Computed values

Interstitial argon ($\mathrm{Ar_{i}}$) in 2H-WSe$_{2}$ (space group P6$_{3}$/mmc, no. 194) was studied in r²SCAN+rVV10, where its shortest Ar–Se separation, defect charge 0 equals 2.76 Å.